1. a bilayer of WSSe (S-W-Se from the bottom) on WSSe (Se-W-S from the bottom) with its upper layer shifted 5/12 of the cell's long diagonal from AbA AbA stacking, at +4% biaxial strain, sites lettered from the bottom, anions in capitals, AbA BcB is at 1/3: r²SCAN+rVV10 (remark: not checked against measurements) stacking energy relative to AbA BcB 9.95 meV per unit cell, vertical separation between the closest atomic planes of neighboring layers 3.106 Å, out-of-plane potential difference (top minus bottom, in vacuum) -47.9 mV
2. bilayer of H-MoSeTe (Te-Mo-Se from the bottom) on H-MoSeTe (Se-Mo-Te from the bottom) midway between AbA BcB and AbA CaC stacking, sites lettered from the bottom, anions in capitals: optB86b-vdW (remark: not checked against measurements; sensitive to the choice of valence shells) stacking energy relative to AbA BcB 17.27 meV per unit cell, vertical separation between the closest atomic planes of neighboring layers 3.681 Å